Relaxed structures from a DFT study of Th substituting for Ir at the Σ5 (310)[001] symmetric tilt grain boundary in fcc Ir; one Th atom per 0.23 nm² of boundary, pulled along its normal at 0 K with the lateral lattice held, 44-site bicrystal 3.9 Å across at its narrowest with boundaries 14 Å apart

They can include metastable forms, forms that only their symmetry keeps from distorting, and reference structures, such as a clean host or a free molecule. Many lattices were held, and may come from another functional. Learned potentials proposed many of the starting structures, and made any amorphous part.

A periodic cell (42 Ir and 2 Th atoms), relaxed in r2SCAN with the lattice held, which leaves a compressive stress of 12.9 GPa along z:
44
Lattice="3.8527 0 0 0 6.0916 0 0 0 27.615" pbc="T T T"
Ir 2.885 2.128 0.721
Ir 0.959 0.328 1.243
Ir 2.885 4.625 1.794
Ir 0.959 2.768 2.394
Ir 2.885 0.917 3.044
Ir 0.959 5.177 3.597
Ir 2.885 3.355 4.198
Ir 0.959 1.531 4.814
Ir 2.885 5.768 5.407
Ir 0.959 3.963 5.999
Ir 2.885 2.131 6.598
Ir 0.959 0.325 7.19
Ir 2.885 4.563 7.783
Ir 0.959 2.739 8.4
Ir 2.885 0.916 9
Ir 0.959 5.176 9.554
Ir 2.885 3.325 10.203
Ir 0.959 1.468 10.803
Ir 2.885 5.765 11.354
Ir 0.959 3.965 11.876
Ir 0.959 0.082 13.202
Th 2.885 2.216 13.202
Ir 0.959 3.965 14.528
Ir 2.885 5.765 15.051
Ir 0.959 1.468 15.602
Ir 2.885 3.325 16.202
Ir 0.959 5.176 16.851
Ir 2.885 0.916 17.405
Ir 0.959 2.738 18.005
Ir 2.885 4.562 18.622
Ir 0.959 0.324 19.215
Ir 2.885 2.13 19.807
Ir 0.959 3.962 20.405
Ir 2.885 5.768 20.997
Ir 0.959 1.53 21.591
Ir 2.885 3.354 22.207
Ir 0.959 5.176 22.807
Ir 2.885 0.916 23.361
Ir 0.959 2.767 24.01
Ir 2.885 4.624 24.61
Ir 0.959 0.327 25.161
Ir 2.885 2.128 25.683
Th 0.959 3.877 27.01
Ir 2.885 6.011 27.01

A periodic cell (42 Ir and 2 Th atoms), relaxed in r2SCAN with the lattice held, which leaves a tensile stress of 3.1 GPa along z:
44
Lattice="3.8527 0 0 0 6.0916 0 0 0 28.4434" pbc="T T T"
Ir 2.884 2.098 0.767
Ir 0.958 0.297 1.322
Ir 2.884 4.602 1.886
Ir 0.957 2.743 2.491
Ir 2.884 0.904 3.149
Ir 0.957 5.161 3.722
Ir 2.884 3.344 4.338
Ir 0.958 1.52 4.971
Ir 2.884 5.765 5.573
Ir 0.958 3.956 6.183
Ir 2.884 2.131 6.793
Ir 0.958 0.322 7.403
Ir 2.884 4.567 8.006
Ir 0.957 2.742 8.639
Ir 2.884 0.926 9.254
Ir 0.958 5.183 9.828
Ir 2.884 3.345 10.485
Ir 0.958 1.485 11.091
Ir 2.884 5.79 11.655
Ir 0.958 3.989 12.209
Ir 0.957 0.071 13.599
Th 2.884 2.233 13.599
Ir 0.958 3.989 14.989
Ir 2.884 5.79 15.543
Ir 0.958 1.485 16.108
Ir 2.884 3.345 16.713
Ir 0.958 5.183 17.37
Ir 2.884 0.927 17.944
Ir 0.958 2.743 18.559
Ir 2.884 4.567 19.192
Ir 0.958 0.322 19.795
Ir 2.884 2.131 20.405
Ir 0.958 3.956 21.015
Ir 2.884 5.765 21.625
Ir 0.958 1.52 22.227
Ir 2.884 3.344 22.861
Ir 0.958 5.161 23.476
Ir 2.884 0.904 24.049
Ir 0.958 2.743 24.707
Ir 2.884 4.602 25.312
Ir 0.958 0.297 25.877
Ir 2.884 2.098 26.431
Th 0.957 3.855 27.821
Ir 2.883 6.016 27.821

A periodic cell (42 Ir and 2 Th atoms), relaxed in r2SCAN with the lattice held, which leaves a tensile stress of 15.1 GPa along z:
44
Lattice="3.8527 0 0 0 6.0916 0 0 0 29.2719" pbc="T T T"
Ir 2.887 2.091 0.83
Ir 0.961 0.283 1.403
Ir 2.887 4.591 1.994
Ir 0.96 2.735 2.591
Ir 2.887 0.903 3.257
Ir 0.96 5.159 3.849
Ir 2.887 3.345 4.48
Ir 0.96 1.52 5.126
Ir 2.886 5.771 5.736
Ir 0.96 3.959 6.365
Ir 2.886 2.137 6.983
Ir 0.96 0.326 7.612
Ir 2.887 4.576 8.222
Ir 0.96 2.751 8.868
Ir 2.887 0.938 9.498
Ir 0.961 5.194 10.091
Ir 2.887 3.362 10.757
Ir 0.961 1.506 11.355
Ir 2.887 5.814 11.945
Ir 0.961 4.006 12.518
Ir 0.962 0.036 13.992
Th 2.888 2.232 13.992
Ir 0.962 4.007 15.466
Ir 2.889 5.814 16.039
Ir 0.963 1.506 16.63
Ir 2.889 3.362 17.227
Ir 0.963 5.195 17.893
Ir 2.889 0.939 18.486
Ir 0.963 2.752 19.116
Ir 2.889 4.577 19.762
Ir 0.963 0.327 20.372
Ir 2.889 2.139 21.001
Ir 0.963 3.96 21.619
Ir 2.889 5.772 22.248
Ir 0.963 1.522 22.858
Ir 2.889 3.346 23.504
Ir 0.963 5.16 24.134
Ir 2.889 0.904 24.727
Ir 0.963 2.736 25.393
Ir 2.889 4.592 25.99
Ir 0.963 0.284 26.581
Ir 2.889 2.092 27.154
Th 0.962 3.866 28.628
Ir 2.888 6.062 28.628

A periodic cell (42 Ir and 2 Th atoms), relaxed in r2SCAN with the lattice held, which leaves a tensile stress of 22.4 GPa along z:
44
Lattice="3.8527 0 0 0 6.0916 0 0 0 30.1003" pbc="T T T"
Ir 2.89 2.1 0.953
Ir 0.964 0.275 1.502
Ir 2.89 4.577 2.14
Ir 0.964 2.732 2.719
Ir 2.89 0.901 3.394
Ir 0.964 5.159 3.995
Ir 2.891 3.347 4.642
Ir 0.964 1.52 5.291
Ir 2.891 5.775 5.906
Ir 0.964 3.961 6.556
Ir 2.891 2.14 7.17
Ir 0.965 0.326 7.82
Ir 2.891 4.581 8.435
Ir 0.965 2.754 9.084
Ir 2.891 0.942 9.731
Ir 0.965 5.201 10.332
Ir 2.891 3.368 11.007
Ir 0.965 1.524 11.586
Ir 2.891 5.826 12.224
Ir 0.965 4.001 12.773
Th 2.891 2.177 14.388
Ir 0.965 6.021 14.389
Ir 0.964 3.999 16.003
Ir 2.89 5.824 16.551
Ir 0.964 1.522 17.19
Ir 2.89 3.367 17.769
Ir 0.964 5.199 18.443
Ir 2.89 0.941 19.044
Ir 0.964 2.752 19.691
Ir 2.89 4.58 20.34
Ir 0.963 0.324 20.955
Ir 2.89 2.139 21.605
Ir 0.963 3.959 22.219
Ir 2.89 5.774 22.868
Ir 0.963 1.518 23.484
Ir 2.889 3.346 24.133
Ir 0.963 5.157 24.78
Ir 2.889 0.899 25.381
Ir 0.963 2.731 26.055
Ir 2.889 4.575 26.634
Ir 0.963 0.273 27.273
Ir 2.889 2.098 27.822
Ir 2.89 0.078 29.438
Th 0.963 3.923 29.438

A periodic cell (42 Ir and 2 Th atoms), relaxed in r2SCAN with the lattice held, which leaves a tensile stress of 23.8 GPa along z:
44
Lattice="3.8527 0 0 0 6.0916 0 0 0 30.9288" pbc="T T T"
Ir 2.893 2.122 1.168
Ir 0.966 0.26 1.628
Ir 2.893 4.547 2.334
Ir 0.966 2.715 2.904
Ir 2.893 0.872 3.578
Ir 0.966 5.143 4.168
Ir 2.893 3.334 4.831
Ir 0.967 1.501 5.466
Ir 2.893 5.764 6.087
Ir 0.966 3.951 6.754
Ir 2.893 2.126 7.345
Ir 0.966 0.314 8.012
Ir 2.893 4.576 8.633
Ir 0.966 2.744 9.269
Ir 2.893 0.935 9.931
Ir 0.967 5.205 10.52
Ir 2.893 3.362 11.194
Ir 0.966 1.529 11.766
Ir 2.893 5.818 12.474
Ir 0.967 3.954 12.931
Th 2.897 2.008 14.776
Ir 0.97 5.761 14.776
Ir 0.971 3.976 16.636
Ir 2.897 5.838 17.097
Ir 0.971 1.551 17.802
Ir 2.897 3.383 18.372
Ir 0.971 5.226 19.045
Ir 2.897 0.956 19.636
Ir 0.971 2.764 20.299
Ir 2.897 4.597 20.934
Ir 0.971 0.334 21.555
Ir 2.897 2.148 22.222
Ir 0.971 3.972 22.813
Ir 2.897 5.784 23.479
Ir 0.971 1.522 24.1
Ir 2.897 3.355 24.736
Ir 0.971 5.164 25.399
Ir 2.898 0.894 25.987
Ir 0.971 2.737 26.661
Ir 2.898 4.57 27.233
Ir 0.971 0.281 27.943
Ir 2.897 2.144 28.398
Ir 2.895 0.333 30.239
Th 0.969 4.085 30.241

A periodic cell (42 Ir and 2 Th atoms), relaxed in r2SCAN with the lattice held, which leaves a tensile stress of 21.3 GPa along z:
44
Lattice="3.8527 0 0 0 6.0916 0 0 0 32.5857" pbc="T T T"
Ir 2.898 0.986 1.407
Ir 0.971 5.355 2.222
Ir 2.898 3.482 2.832
Ir 0.971 1.652 3.286
Ir 2.898 5.892 3.997
Ir 0.971 4.061 4.617
Ir 2.898 2.249 5.272
Ir 0.971 0.423 5.908
Ir 2.898 4.676 6.543
Ir 0.971 2.851 7.174
Ir 2.898 1.039 7.786
Ir 0.971 5.318 8.428
Ir 2.898 3.485 9.047
Ir 0.971 1.659 9.692
Ir 2.897 5.937 10.333
Ir 0.971 4.123 10.93
Ir 2.897 2.271 11.625
Ir 0.971 0.435 12.153
Ir 2.897 4.703 12.812
Ir 0.971 2.881 13.385
Th 2.896 0.877 15.047
Ir 0.969 4.884 15.212
Ir 0.97 5.107 17.699
Ir 2.896 0.739 18.513
Ir 0.97 2.612 19.123
Ir 2.896 4.441 19.577
Ir 0.97 0.201 20.288
Ir 2.896 2.032 20.908
Ir 0.97 3.844 21.564
Ir 2.896 5.671 22.2
Ir 0.97 1.417 22.834
Ir 2.896 3.242 23.465
Ir 0.97 5.054 24.078
Ir 2.896 0.775 24.72
Ir 0.97 2.608 25.339
Ir 2.896 4.434 25.984
Ir 0.97 0.156 26.624
Ir 2.896 1.97 27.222
Ir 0.97 3.822 27.917
Ir 2.896 5.658 28.444
Ir 0.97 1.39 29.103
Ir 2.896 3.212 29.677
Th 0.972 5.217 31.339
Ir 2.899 1.21 31.506

A periodic cell (42 Ir and 2 Th atoms), relaxed in r2SCAN with the lattice held, which leaves a tensile stress of 24.2 GPa along z:
44
Lattice="3.8527 0 0 0 6.0916 0 0 0 31.1359" pbc="T T T"
Ir 2.899 2.123 1.207
Ir 0.972 0.256 1.672
Ir 2.899 4.538 2.377
Ir 0.972 2.707 2.944
Ir 2.899 0.864 3.615
Ir 0.973 5.136 4.21
Ir 2.899 3.328 4.875
Ir 0.972 1.494 5.507
Ir 2.899 5.757 6.13
Ir 0.972 3.944 6.798
Ir 2.899 2.119 7.388
Ir 0.972 0.307 8.056
Ir 2.898 4.57 8.679
Ir 0.972 2.736 9.312
Ir 2.898 0.927 9.976
Ir 0.972 5.2 10.568
Ir 2.898 3.356 11.241
Ir 0.972 1.524 11.809
Ir 2.898 5.807 12.517
Ir 0.972 3.94 12.979
Th 2.895 1.94 14.865
Ir 0.969 5.701 14.866
Ir 0.967 3.976 16.778
Ir 2.893 5.842 17.245
Ir 0.967 1.562 17.947
Ir 2.894 3.392 18.514
Ir 0.967 5.235 19.185
Ir 2.893 0.963 19.78
Ir 0.967 2.772 20.445
Ir 2.894 4.605 21.077
Ir 0.967 0.342 21.7
Ir 2.894 2.155 22.369
Ir 0.967 3.98 22.958
Ir 2.894 5.792 23.625
Ir 0.967 1.53 24.249
Ir 2.893 3.363 24.882
Ir 0.968 5.172 25.547
Ir 2.893 0.9 26.138
Ir 0.967 2.744 26.81
Ir 2.893 4.575 27.38
Ir 0.967 0.291 28.088
Ir 2.893 2.158 28.549
Ir 2.896 0.393 30.434
Th 0.97 4.152 30.434

A periodic cell (42 Ir and 2 Th atoms), relaxed in PBEsol with the lattice held, which leaves a compressive stress of 12.3 GPa along z:
44
Lattice="3.8338 0 0 0 6.0618 0 0 0 27.4799" pbc="T T T"
Ir 2.876 2.115 0.706
Ir 0.959 0.323 1.219
Ir 2.876 4.596 1.77
Ir 0.959 2.751 2.373
Ir 2.876 0.909 3.017
Ir 0.959 5.15 3.568
Ir 2.876 3.336 4.167
Ir 0.959 1.519 4.78
Ir 2.876 5.739 5.371
Ir 0.959 3.94 5.961
Ir 2.876 2.117 6.559
Ir 0.959 0.318 7.149
Ir 2.876 4.538 7.739
Ir 0.959 2.722 8.352
Ir 2.876 0.908 8.952
Ir 0.96 5.149 9.502
Ir 2.876 3.306 10.147
Ir 0.96 1.462 10.75
Ir 2.876 5.734 11.301
Ir 0.96 3.942 11.814
Ir 0.96 0.091 13.13
Th 2.877 2.208 13.13
Ir 0.96 3.942 14.445
Ir 2.877 5.733 14.959
Ir 0.96 1.461 15.51
Ir 2.876 3.305 16.112
Ir 0.96 5.148 16.757
Ir 2.877 0.907 17.307
Ir 0.96 2.721 17.907
Ir 2.877 4.537 18.52
Ir 0.96 0.318 19.111
Ir 2.876 2.117 19.701
Ir 0.96 3.939 20.299
Ir 2.876 5.738 20.889
Ir 0.959 1.518 21.479
Ir 2.876 3.335 22.092
Ir 0.959 5.149 22.692
Ir 2.876 0.908 23.242
Ir 0.959 2.751 23.887
Ir 2.876 4.595 24.489
Ir 0.959 0.322 25.041
Ir 2.876 2.114 25.554
Th 0.959 3.848 26.87
Ir 2.876 5.965 26.87

A periodic cell (42 Ir and 2 Th atoms), relaxed in PBEsol with the lattice held, which leaves a tensile stress of 4.2 GPa along z:
44
Lattice="3.8338 0 0 0 6.0618 0 0 0 28.3043" pbc="T T T"
Ir 2.868 2.089 0.75
Ir 0.951 0.296 1.295
Ir 2.868 4.578 1.858
Ir 0.951 2.73 2.467
Ir 2.868 0.9 3.121
Ir 0.951 5.138 3.69
Ir 2.868 3.329 4.305
Ir 0.951 1.513 4.934
Ir 2.868 5.74 5.534
Ir 0.951 3.938 6.143
Ir 2.868 2.122 6.752
Ir 0.951 0.321 7.361
Ir 2.868 4.547 7.961
Ir 0.951 2.731 8.59
Ir 2.868 0.923 9.204
Ir 0.951 5.161 9.774
Ir 2.868 3.33 10.428
Ir 0.951 1.483 11.037
Ir 2.868 5.764 11.6
Ir 0.951 3.971 12.145
Ir 0.951 0.086 13.524
Th 2.868 2.231 13.524
Ir 0.951 3.971 14.902
Ir 2.868 5.764 15.447
Ir 0.951 1.483 16.01
Ir 2.868 3.33 16.619
Ir 0.951 5.161 17.273
Ir 2.868 0.923 17.843
Ir 0.951 2.732 18.458
Ir 2.868 4.548 19.086
Ir 0.951 0.321 19.686
Ir 2.868 2.123 20.295
Ir 0.951 3.939 20.904
Ir 2.868 5.74 21.513
Ir 0.951 1.514 22.113
Ir 2.868 3.33 22.742
Ir 0.951 5.138 23.356
Ir 2.868 0.9 23.926
Ir 0.951 2.731 24.58
Ir 2.868 4.578 25.19
Ir 0.951 0.297 25.752
Ir 2.868 2.09 26.297
Th 0.951 3.83 27.676
Ir 2.867 5.975 27.676

A periodic cell (42 Ir and 2 Th atoms), relaxed in PBEsol with the lattice held, which leaves a tensile stress of 16.5 GPa along z:
44
Lattice="3.8338 0 0 0 6.0618 0 0 0 29.1287" pbc="T T T"
Ir 2.867 2.072 0.816
Ir 0.949 0.273 1.379
Ir 2.866 4.559 1.966
Ir 0.95 2.714 2.571
Ir 2.866 0.89 3.234
Ir 0.95 5.127 3.821
Ir 2.866 3.321 4.451
Ir 0.95 1.505 5.092
Ir 2.866 5.737 5.7
Ir 0.95 3.933 6.328
Ir 2.867 2.12 6.945
Ir 0.95 0.316 7.573
Ir 2.867 4.548 8.181
Ir 0.95 2.732 8.822
Ir 2.867 0.926 9.452
Ir 0.95 5.163 10.039
Ir 2.867 3.339 10.702
Ir 0.95 1.494 11.308
Ir 2.867 5.779 11.894
Ir 0.95 3.98 12.457
Ir 0.95 0.044 13.918
Th 2.867 2.224 13.919
Ir 0.95 3.98 15.38
Ir 2.867 5.78 15.943
Ir 0.95 1.494 16.53
Ir 2.867 3.339 17.135
Ir 0.95 5.163 17.798
Ir 2.866 0.926 18.385
Ir 0.95 2.732 19.015
Ir 2.866 4.548 19.657
Ir 0.949 0.316 20.265
Ir 2.866 2.12 20.893
Ir 0.95 3.933 21.509
Ir 2.866 5.737 22.137
Ir 0.95 1.505 22.745
Ir 2.866 3.321 23.386
Ir 0.949 5.127 24.016
Ir 2.866 0.89 24.603
Ir 0.949 2.714 25.266
Ir 2.867 4.559 25.872
Ir 0.949 0.273 26.458
Ir 2.866 2.072 27.022
Th 0.949 3.829 28.483
Ir 2.866 6.009 28.483

A periodic cell (42 Ir and 2 Th atoms), relaxed in PBEsol with the lattice held, which leaves a tensile stress of 24.1 GPa along z:
44
Lattice="3.8338 0 0 0 6.0618 0 0 0 29.9531" pbc="T T T"
Ir 2.866 2.074 0.929
Ir 0.949 0.258 1.47
Ir 2.866 4.54 2.102
Ir 0.949 2.704 2.693
Ir 2.865 0.882 3.364
Ir 0.948 5.121 3.959
Ir 2.866 3.317 4.605
Ir 0.949 1.499 5.25
Ir 2.865 5.736 5.865
Ir 0.948 3.929 6.512
Ir 2.865 2.118 7.126
Ir 0.949 0.311 7.774
Ir 2.865 4.548 8.389
Ir 0.949 2.73 9.034
Ir 2.866 0.926 9.679
Ir 0.949 5.165 10.275
Ir 2.865 3.343 10.946
Ir 0.949 1.507 11.536
Ir 2.865 5.789 12.169
Ir 0.949 3.973 12.709
Th 2.865 2.174 14.308
Ir 0.948 6.002 14.308
Ir 0.949 3.973 15.907
Ir 2.866 5.788 16.447
Ir 0.949 1.506 17.079
Ir 2.866 3.342 17.67
Ir 0.949 5.165 18.341
Ir 2.866 0.926 18.937
Ir 0.949 2.729 19.582
Ir 2.866 4.547 20.227
Ir 0.949 0.311 20.842
Ir 2.866 2.117 21.489
Ir 0.949 3.929 22.104
Ir 2.866 5.735 22.751
Ir 0.949 1.498 23.366
Ir 2.866 3.316 24.011
Ir 0.949 5.12 24.656
Ir 2.866 0.881 25.252
Ir 0.949 2.704 25.923
Ir 2.866 4.54 26.514
Ir 0.949 0.257 27.146
Ir 2.866 2.073 27.687
Ir 2.865 0.043 29.285
Th 0.949 3.872 29.285

A periodic cell (42 Ir and 2 Th atoms), relaxed in PBEsol with the lattice held, which leaves a tensile stress of 26.0 GPa along z:
44
Lattice="3.8338 0 0 0 6.0618 0 0 0 30.7775" pbc="T T T"
Ir 2.869 2.099 1.132
Ir 0.952 0.252 1.588
Ir 2.869 4.522 2.291
Ir 0.952 2.697 2.872
Ir 2.869 0.866 3.54
Ir 0.952 5.115 4.128
Ir 2.869 3.315 4.789
Ir 0.952 1.492 5.422
Ir 2.869 5.734 6.044
Ir 0.952 3.929 6.706
Ir 2.869 2.114 7.302
Ir 0.952 0.31 7.963
Ir 2.869 4.552 8.585
Ir 0.952 2.729 9.219
Ir 2.869 0.929 9.879
Ir 0.952 5.178 10.467
Ir 2.869 3.346 11.135
Ir 0.952 1.522 11.716
Ir 2.869 5.791 12.419
Ir 0.952 3.944 12.875
Th 2.87 2.036 14.7
Ir 0.953 5.764 14.7
Ir 0.953 3.945 16.526
Ir 2.87 5.793 16.98
Ir 0.953 1.524 17.684
Ir 2.87 3.348 18.266
Ir 0.952 5.179 18.933
Ir 2.87 0.931 19.521
Ir 0.953 2.731 20.182
Ir 2.87 4.554 20.815
Ir 0.953 0.312 21.437
Ir 2.869 2.116 22.099
Ir 0.953 3.932 22.695
Ir 2.869 5.736 23.357
Ir 0.953 1.494 23.978
Ir 2.87 3.317 24.612
Ir 0.953 5.117 25.272
Ir 2.87 0.869 25.86
Ir 0.953 2.7 26.528
Ir 2.87 4.524 27.11
Ir 0.953 0.255 27.813
Ir 2.87 2.102 28.268
Ir 2.869 0.275 30.088
Th 0.952 4.004 30.089

A periodic cell (42 Ir and 2 Th atoms), relaxed in PBEsol with the lattice held, which leaves a tensile stress of 26.4 GPa along z:
44
Lattice="3.8338 0 0 0 6.0618 0 0 0 30.9836" pbc="T T T"
Ir 2.873 2.109 1.177
Ir 0.956 0.257 1.632
Ir 2.873 4.522 2.34
Ir 0.957 2.699 2.918
Ir 2.873 0.867 3.583
Ir 0.957 5.117 4.174
Ir 2.873 3.317 4.837
Ir 0.956 1.494 5.468
Ir 2.873 5.737 6.092
Ir 0.957 3.932 6.755
Ir 2.874 2.117 7.35
Ir 0.957 0.312 8.013
Ir 2.874 4.555 8.637
Ir 0.957 2.732 9.267
Ir 2.874 0.932 9.93
Ir 0.957 5.182 10.522
Ir 2.874 3.35 11.188
Ir 0.957 1.528 11.765
Ir 2.874 5.792 12.471
Ir 0.957 3.941 12.929
Th 2.873 1.987 14.801
Ir 0.956 5.711 14.801
Ir 0.956 3.932 16.667
Ir 2.873 5.785 17.12
Ir 0.956 1.519 17.83
Ir 2.873 3.342 18.408
Ir 0.956 5.174 19.074
Ir 2.873 0.924 19.664
Ir 0.956 2.724 20.327
Ir 2.873 4.547 20.959
Ir 0.956 0.304 21.582
Ir 2.873 2.109 22.245
Ir 0.956 3.924 22.84
Ir 2.873 5.729 23.503
Ir 0.956 1.486 24.127
Ir 2.872 3.309 24.758
Ir 0.956 5.109 25.42
Ir 2.873 0.859 26.012
Ir 0.956 2.691 26.678
Ir 2.873 4.514 27.255
Ir 0.956 0.249 27.963
Ir 2.873 2.101 28.419
Ir 2.873 0.332 30.293
Th 0.956 4.056 30.292

A periodic cell (42 Ir and 2 Th atoms), relaxed in RPBE with the lattice held, which leaves a compressive stress of 11.0 GPa along z:
44
Lattice="3.888 0 0 0 6.1475 0 0 0 27.8685" pbc="T T T"
Ir 2.913 2.142 0.724
Ir 0.969 0.323 1.249
Ir 2.913 4.66 1.803
Ir 0.969 2.788 2.411
Ir 2.913 0.919 3.068
Ir 0.969 5.218 3.626
Ir 2.913 3.379 4.233
Ir 0.969 1.538 4.855
Ir 2.913 5.815 5.454
Ir 0.969 3.992 6.052
Ir 2.913 2.144 6.656
Ir 0.969 0.32 7.254
Ir 2.913 4.598 7.854
Ir 0.969 2.756 8.476
Ir 2.913 0.917 9.082
Ir 0.969 5.217 9.64
Ir 2.913 3.347 10.297
Ir 0.969 1.476 10.905
Ir 2.913 5.812 11.459
Ir 0.969 3.993 11.984
Ir 0.969 0.078 13.321
Th 2.913 2.227 13.321
Ir 0.969 3.994 14.658
Ir 2.913 5.813 15.183
Ir 0.969 1.476 15.737
Ir 2.913 3.348 16.345
Ir 0.969 5.217 17.002
Ir 2.913 0.918 17.56
Ir 0.969 2.757 18.167
Ir 2.913 4.598 18.789
Ir 0.969 0.321 19.388
Ir 2.913 2.144 19.986
Ir 0.969 3.992 20.591
Ir 2.913 5.815 21.188
Ir 0.969 1.538 21.788
Ir 2.913 3.379 22.41
Ir 0.969 5.219 23.016
Ir 2.913 0.919 23.574
Ir 0.969 2.788 24.231
Ir 2.913 4.66 24.839
Ir 0.969 0.323 25.393
Ir 2.913 2.142 25.918
Th 0.969 3.909 27.255
Ir 2.913 6.058 27.255

A periodic cell (42 Ir and 2 Th atoms), relaxed in RPBE with the lattice held, which leaves a tensile stress of 3.1 GPa along z:
44
Lattice="3.888 0 0 0 6.1475 0 0 0 28.7046" pbc="T T T"
Ir 2.911 2.117 0.77
Ir 0.967 0.296 1.327
Ir 2.911 4.641 1.893
Ir 0.967 2.766 2.507
Ir 2.911 0.909 3.173
Ir 0.967 5.205 3.751
Ir 2.911 3.372 4.373
Ir 0.967 1.531 5.011
Ir 2.911 5.815 5.619
Ir 0.967 3.989 6.236
Ir 2.911 2.147 6.852
Ir 0.967 0.321 7.468
Ir 2.911 4.605 8.077
Ir 0.967 2.764 8.715
Ir 2.911 0.931 9.336
Ir 0.967 5.227 9.915
Ir 2.911 3.37 10.58
Ir 0.968 1.496 11.195
Ir 2.912 5.84 11.761
Ir 0.967 4.02 12.318
Ir 0.967 0.069 13.72
Th 2.911 2.246 13.72
Ir 0.967 4.02 15.122
Ir 2.911 5.841 15.679
Ir 0.967 1.496 16.245
Ir 2.911 3.371 16.86
Ir 0.967 5.228 17.525
Ir 2.911 0.932 18.104
Ir 0.967 2.765 18.725
Ir 2.911 4.606 19.363
Ir 0.967 0.322 19.972
Ir 2.911 2.148 20.589
Ir 0.967 3.989 21.204
Ir 2.911 5.816 21.821
Ir 0.967 1.531 22.43
Ir 2.911 3.372 23.068
Ir 0.967 5.206 23.689
Ir 2.911 0.909 24.267
Ir 0.967 2.767 24.933
Ir 2.911 4.641 25.547
Ir 0.967 0.296 26.114
Ir 2.911 2.117 26.671
Th 0.967 3.89 28.072
Ir 2.911 6.068 28.073

A periodic cell (42 Ir and 2 Th atoms), relaxed in RPBE with the lattice held, which leaves a tensile stress of 13.7 GPa along z:
44
Lattice="3.888 0 0 0 6.1475 0 0 0 29.5406" pbc="T T T"
Ir 2.915 2.103 0.835
Ir 0.971 0.276 1.409
Ir 2.915 4.624 2
Ir 0.971 2.753 2.609
Ir 2.915 0.903 3.284
Ir 0.971 5.198 3.88
Ir 2.915 3.367 4.517
Ir 0.971 1.526 5.167
Ir 2.915 5.816 5.784
Ir 0.971 3.986 6.42
Ir 2.915 2.149 7.043
Ir 0.971 0.32 7.679
Ir 2.915 4.609 8.295
Ir 0.971 2.768 8.946
Ir 2.915 0.937 9.583
Ir 0.971 5.232 10.179
Ir 2.915 3.381 10.853
Ir 0.971 1.511 11.462
Ir 2.915 5.859 12.054
Ir 0.971 4.031 12.628
Ir 0.971 0.025 14.116
Th 2.915 2.238 14.116
Ir 0.971 4.03 15.605
Ir 2.915 5.858 16.179
Ir 0.971 1.509 16.77
Ir 2.915 3.38 17.379
Ir 0.971 5.231 18.054
Ir 2.915 0.936 18.65
Ir 0.971 2.766 19.287
Ir 2.915 4.608 19.937
Ir 0.971 0.318 20.554
Ir 2.915 2.147 21.19
Ir 0.971 3.985 21.813
Ir 2.915 5.814 22.449
Ir 0.971 1.524 23.066
Ir 2.915 3.366 23.716
Ir 0.971 5.197 24.353
Ir 2.915 0.902 24.949
Ir 0.971 2.752 25.624
Ir 2.915 4.623 26.233
Ir 0.971 0.275 26.824
Ir 2.915 2.103 27.398
Th 0.971 3.896 28.887
Ir 2.915 6.108 28.887

A periodic cell (42 Ir and 2 Th atoms), relaxed in RPBE with the lattice held, which leaves a tensile stress of 20.0 GPa along z:
44
Lattice="3.888 0 0 0 6.1475 0 0 0 30.3767" pbc="T T T"
Ir 2.912 2.11 0.963
Ir 0.968 0.265 1.508
Ir 2.912 4.607 2.15
Ir 0.968 2.748 2.741
Ir 2.913 0.896 3.425
Ir 0.968 5.195 4.028
Ir 2.913 3.367 4.681
Ir 0.969 1.523 5.334
Ir 2.913 5.818 5.957
Ir 0.969 3.987 6.613
Ir 2.913 2.15 7.231
Ir 0.969 0.319 7.888
Ir 2.913 4.614 8.51
Ir 0.969 2.771 9.164
Ir 2.913 0.942 9.817
Ir 0.968 5.241 10.42
Ir 2.913 3.389 11.104
Ir 0.969 1.53 11.696
Ir 2.913 5.873 12.336
Ir 0.969 4.027 12.882
Th 2.913 2.186 14.516
Ir 0.969 6.068 14.516
Ir 0.968 4.028 16.151
Ir 2.912 5.873 16.697
Ir 0.968 1.53 17.337
Ir 2.912 3.39 17.929
Ir 0.968 5.241 18.612
Ir 2.912 0.942 19.216
Ir 0.968 2.771 19.869
Ir 2.912 4.615 20.522
Ir 0.968 0.319 21.145
Ir 2.912 2.151 21.801
Ir 0.968 3.987 22.419
Ir 2.912 5.819 23.077
Ir 0.968 1.523 23.699
Ir 2.912 3.367 24.352
Ir 0.968 5.196 25.005
Ir 2.912 0.897 25.608
Ir 0.968 2.749 26.291
Ir 2.912 4.608 26.885
Ir 0.968 0.265 27.525
Ir 2.912 2.111 28.069
Ir 2.913 0.071 29.704
Th 0.969 3.953 29.705

A periodic cell (42 Ir and 2 Th atoms), relaxed in RPBE with the lattice held, which leaves a tensile stress of 21.4 GPa along z:
44
Lattice="3.888 0 0 0 6.1475 0 0 0 31.2128" pbc="T T T"
Ir 2.91 2.147 1.168
Ir 0.966 0.268 1.631
Ir 2.91 4.597 2.339
Ir 0.966 2.75 2.922
Ir 2.91 0.888 3.604
Ir 0.966 5.198 4.198
Ir 2.91 3.372 4.866
Ir 0.966 1.523 5.508
Ir 2.91 5.824 6.136
Ir 0.966 3.995 6.809
Ir 2.91 2.154 7.407
Ir 0.966 0.324 8.079
Ir 2.91 4.626 8.708
Ir 0.966 2.777 9.348
Ir 2.91 0.951 10.017
Ir 0.966 5.261 10.612
Ir 2.91 3.399 11.294
Ir 0.966 1.553 11.875
Ir 2.91 5.879 12.583
Ir 0.966 4 13.048
Th 2.91 2.017 14.915
Ir 0.966 5.823 14.916
Ir 0.966 3.995 16.781
Ir 2.91 5.874 17.246
Ir 0.966 1.546 17.953
Ir 2.91 3.393 18.535
Ir 0.966 5.254 19.217
Ir 2.91 0.945 19.811
Ir 0.966 2.771 20.48
Ir 2.91 4.62 21.121
Ir 0.966 0.318 21.749
Ir 2.91 2.148 22.422
Ir 0.966 3.988 23.02
Ir 2.91 5.818 23.693
Ir 0.966 1.516 24.321
Ir 2.91 3.365 24.962
Ir 0.966 5.191 25.63
Ir 2.91 0.882 26.226
Ir 0.966 2.743 26.908
Ir 2.91 4.59 27.489
Ir 0.966 0.262 28.194
Ir 2.91 2.14 28.662
Ir 2.911 0.31 30.524
Th 0.967 4.116 30.523
